Task: estimate the r²SCAN molecular dynamics result for one impact of a neutral 25 eV Kr atom on chlorine-terminated Si0.5Ge0.5 (100) in the 2×1 reconstruction with singly capped dimer atoms (incident along the surface normal, on a trajectory passing 0.53 Å from the Cl atom 2.0 Å above the top and 1.22 Å from the Ge atom at the top, substrate at 0 K) (remark: not checked against measurements; one trajectory, not a mean).
Answer: number of the slab's bonds left broken (between the atoms that remain, after relaxing) 8 and number of new bonds in the slab (between the atoms that remain, after relaxing) 8

Q: What does LDA give for polar orthorhombic (Pca21) HfO2 with Lu on 6.25% of the cation sites and compensating vacancies on 1.56% of the O sites ((001) film at +2% biaxial strain, one quasi-random Hf30Lu2O63 cell, single domain, axis 1 the long one and 3 along the polarization as counted from fluorite) (remark: not checked against measurements)?
A: The piezoelectric constant d33,f of a clamped film (along its normal) is -5.20 pm/V.

Q: What does HSE give for a defect pair of the H interstitial and Sr substituting for Hf in ordered Hf0.5Zr0.5O2 (Pc, No. 7) (polar orthorhombic phase, Hf and Zr in alternate (001) planes, charge 0, spin 1/2, about C1 symmetry, nucleus: O with 2 Hf at 2.04 to 2.14 Å and 1 Zr at 2.17 Å, 4.56 Å from the atom with the most spin) (remark: this charge is never the stable one)?
A: The principal ¹⁷O hyperfine value (smallest in size) is 0.02 MHz, the principal ¹⁷O hyperfine value (middle in size) is 0.12 MHz, the principal ¹⁷O hyperfine value (largest in size) is -8.90 MHz and the core-polarization part of the isotropic ¹⁷O hyperfine coupling is 2.44 MHz.

Q: What does r²SCAN on rescaled PBEsol geometries give for a free-standing 1 nm diameter [100] nanowire of Co (cobalt) (Fm-3m, No. 225) (periodic cell containing 26 atoms) (remark: a lower magnetic state may have been missed)?
A: The largest atomic magnetic moment is 2.07 μB, the lowest atomic magnetic moment (negative if opposed to the largest) is 1.84 μB and the net sum of the atomic magnetic moments (per 26-atom cell) is 50.40 μB.

Q: What does r²SCAN+rVV10 give for a C atom (in a molecule with no bond to the surface; bonded to 3 C) of intact adsorbed benzaldehyde on Ru(0001)-(1×1)-H with H in all fcc hollows (areal coverage of 0.99 per square nanometer)?
A: The shortest bond length C-C is 1.40 Å, the longest bond length C-C is 1.47 Å and the height above the adsorbate-free surface's top heavy atom is 3.7 Å.

Task: estimate the HSE result for a defect pair of a substitutional Se atom and a substitutional S atom in silicon-I (charge +1, spin 1/2, about C3v symmetry, nucleus: Si with 4 Si at 2.35 to 2.37 Å, 3.79 Å from the atom with the most spin, mean of 6 alike) (remark: probably depends on the cell's size; sensitive to the k-mesh).
Answer: net spin on the atom (in its Voronoi cell) 0.009 electrons, net s spin on the atom (in its PAW sphere) 0.001 electrons, net p spin on the atom (in its PAW sphere) 0.001 electrons and net d spin on the atom (in its PAW sphere) 0.001 electrons

Q: What does transition-state theory on HSE06-D3(BJ)//r²SCAN+rVV10 with a ωB97M-V cluster correction give for the etch step (*Ge)GeF3 + HF(g) + HF(g) → *GeH + GeF4(g) + HF(g) (HF breaking the last Ge-Ge back bond, with a second HF as the proton's relay; once the site has reacted with 2 HF) on Ge(111), with one H on each top Ge atom (1.25 nm² cell) (remark: r2SCAN+rVV10 missed its lab check on barriers; other bonds change too)?
A: The log10 of the rate constant of crossing the barrier in s⁻¹ (from the adsorbed state, 25 °C) is -27.5, the log10 of the rate constant of crossing the barrier in s⁻¹ (from the adsorbed state, 250 °C) is -11.0 and the log10 of the rate constant of crossing the barrier in s⁻¹ (from the adsorbed state, 600 °C) is -2.2.

Q: What does HSE06 ΔSCF on r²SCAN+rVV10 geometries give for a C atom (bonded to O and W; one of 6 alike) of intact adsorbed W(CO)6 on hydroxylated monoclinic ZrO2(-111), with 4.5 bridging OH per nm² (coverage 0.75 per nm²) (remark: its lab check passed, but had no case like this; less sure, as electrons probably drifted into a level that the hole pulls down)?
A: The core-level C 1s binding energy (from the vacuum level of the adsorbate-free surface, calibrated to one measured line) is 293.17 eV.

Q: What does GGA-PBEsol give for amorphous Co2Si (melt-quenched, begun with parallel moments) (remark: a learned potential made the glass)?
A: The typical distance from Si to the nearest Si is 2.65 Å, the typical distance from Si to the nearest Co is 2.23 Å and the typical distance from Co to the nearest Co is 2.39 Å.

Q: What does GGA-PBEsol give for wurtzite AlN alloyed with Mg and Hf at 16.7% and 16.7% of the cation sites, respectively ((0001)-oriented film at +3% epitaxial strain, biaxial, one Al32Mg8Hf8N48 special quasirandom structure, uniform switching through the hexagonal layered (h-BN-type) phase) (remark: the same calculation in r2SCAN+rVV10 missed its lab check; real films switch at far lower fields)?
A: The intrinsic coercive field from the path's steepest slope (forward) is 8.5 MV/cm and the intrinsic coercive field from the path's steepest slope (backward) is 7.9 MV/cm.

Q: What does HSE give for Y substituting for La in A-lanthana (charge -1, spin 1/2, about Cs symmetry, nucleus: O with 1 Y at 2.28 Å and 3 La at 2.30 to 2.35 Å, 4.57 Å from the atom with the most spin) (remark: the defect's images may have set the spin's place)?
A: The principal ¹⁷O hyperfine value (smallest in size) is 1.26 MHz, the principal ¹⁷O hyperfine value (middle in size) is 1.34 MHz, the principal ¹⁷O hyperfine value (largest in size) is -9.12 MHz and the core-polarization part of the isotropic ¹⁷O hyperfine coupling is 2.43 MHz.

Q: What does PBEsol on HSE06 geometries give for a defect pair of Ge substituting for Y and Ge substituting for Y in cubic yttria (Ia-3, No. 206) (charge +1, spin 1/2, on the Y site with 6 O at a mean 2.28 Å and the Y site with 6 O at a mean 2.28 Å, about C1 symmetry, nucleus: Y with 6 O at 2.22 to 2.48 Å, 3.69 Å from the atom with the most spin) (remark: this charge is never the stable one)?
A: The net spin on the atom (in its Voronoi cell) is 0.009 electrons.

Q: What does HSE06//r²SCAN+rVV10 give for GaN(0001) with a 3:4 F:top-layer Ga ratio, after substitution of 1.0 N nm⁻² by 3 F apiece (periodic surface cell, 1.05 nm² in area) (remark: a rebuilt layer, which a real surface needn't reach; the polar slab has an unscreened field)?
A: The highest occupied level of the slab's upper half (relative to vacuum) is -8.52 eV and the lowest unoccupied level of the slab's upper half (relative to vacuum) is -4.48 eV.

Task: estimate the r²SCAN result for a Ga atom (bonded to 4 O at 1.81 to 1.87 Å) (the 2nd highest in coupling of 3 such) in amorphous gallium-zinc oxide (2:1 Ga:Zn) (no defects, quench #3) (remark: such values missed their lab check; a learned potential made the glass).
Answer: quadrupole coupling C_Q of ⁷¹Ga 14.3 MHz and field-gradient asymmetry η 0.19

Q: What does r²SCAN give for a defect pair of Ti substituting for Hf and N substituting for O in zircon-type hafnium orthosilicate (global-minimum configuration found for each charge state) (remark: not checked against measurements)?
A: The relaxation volume (charge +1, Fermi level at the valence band top) is -3.1 Å³, the relaxation volume (charge +1, Fermi level at the conduction band bottom) is 0.8 Å³, the slope of the formation energy with tensile biaxial strain in the (001) plane (charge +1, Fermi level at the valence band top) is 117 meV/%, the slope of the formation energy with tensile strain under uniaxial stress along [100] (charge +1, Fermi level at the valence band top, minimum over orientations) is 36 meV/% and the slope of the formation energy with tensile strain under uniaxial stress along [100] (charge +1, Fermi level at the valence band top, maximum over orientations) is 76 meV/%.

Task: estimate the CCSD(T)//ωB97X-D3(BJ) result for the dissociative attachment process e + ZrCl4(AsH3) → Cl + ZrCl3(AsH3)⁻ in the gas phase (remark: not checked against measurements).
Answer: thermochemical threshold energy at 0 K 3.46 eV

Q: What does r²SCAN+rVV10 give for HBr adsorbed on a bare GaP(110) slab (molecularly adsorbed at 0.80 per nm²) (remark: this method missed its lab check; at best metastable, as a reacted form is lower in r2SCAN+rVV10)?
A: The adsorption energy (negative if bound) is -0.43 eV.

Task: estimate the harmonic transition-state theory on RPBE//rev-vdW-DF2 result for the dissociation of adsorbed CH3C(CH)OH into adsorbed CH3C(CH)O and H on Ir(100).
Answer: log10 of the forward rate constant in s⁻¹ (200 °C) 10.4, log10 of the forward rate constant in s⁻¹ (300 °C) 10.9, log10 of the forward rate constant in s⁻¹ (400 °C) 11.3 and log10 of the backward rate constant in s⁻¹ (300 °C, per site at unit coverages) 3.9

Task: estimate the HSE06-D3(BJ)//r²SCAN+rVV10 result for the reaction O-AlMe2* + H2O2 → O-AlMe(OOH)* + CH4 (co-reactant's ligand exchange; following O-H* + AlMe3 → O-AlMe2* + CH4; the grafted Al is bonded to one O and one OH of the surface) on α-cristobalite SiO2(101) with a single-silanol surface concentration of 4.9 × 10¹⁴ cm⁻² (simulation box cross-sectional area: 1.63 nm2).
Answer: lowest unoccupied level of the slab (after the step, with any gaseous product gone, relative to vacuum) -1.97 eV

Q: What does optB86b-vdW give for a bilayer of H-WSTe (Te-W-S from the bottom) on H-WSTe (S-W-Te from the bottom) in AbA BaB stacking (stacking listed bottom to top, anions in uppercase) (remark: not checked against measurements; sensitive to the choice of valence shells)?
A: The interlayer spacing between the facing atomic planes is 3.484 Å.

Q: What does r²SCAN give for an O atom (bonded to 3 In and 1 Zn; 3.36 Å from the defect) at interstitial H (charge +1; as a hydroxyl; nearest metals Zn at 2.5 Å, Ga at 2.6 Å, In at 2.6 Å, In at 2.7 Å and In at 2.7 Å) in amorphous InGaZnO_x (In/Ga/Zn molar ratio 2/3/1) (remark: not checked against measurements; a learned potential made the glass; without the cell's charged background, about 0.2 eV higher per unit of positive charge; with the core hole its sign may differ)?
A: The initial-state O 1s binding-energy shift (relative to its element's mean in the defect-free film) is 0.16 eV and the initial-state O 1s binding-energy shift (relative to the same atom without the defect) is 0.10 eV.

Q: What does r²SCAN+rVV10//rev-vdW-DF2 give for the SiI3–NiSi(010) adsorption system (nickel/silicon surface termination, Miller indices in the b < a < c setting) (remark: the same calculation in rev-vdW-DF2 missed its lab check; an adsorbate has partly split; some starts fell apart, so it may be short-lived)?
A: The formation energy (against HI(g), SiH4(g) and H2(g)) is -4.20 eV.

Task: estimate the rev-vdW-DF2 result for SiBr3 adsorbed on Sc/Si-terminated ScSi(010) (axes c < a < b) (remark: this method missed its lab check).
Answer: formation energy (against HBr(g), SiH4(g) and H2(g)) -4.96 eV

Q: What does r²SCAN+rVV10//rev-vdW-DF2 give for SiH3CH3 adsorbed on Si-terminated PtSi(011) (axes b < a < c) precovered with 7.6 F per nm² (1.58 nm² cell) (remark: the same calculation in rev-vdW-DF2 missed its lab check on clean surfaces; the surface itself rearranges; the layer rearranges into a lower form than its reference; it may split as it lands; the layer has a lower arrangement that the search missed; may include a further rebuilding of the surface)?
A: The adsorption energy (negative if bound) is -0.57 eV.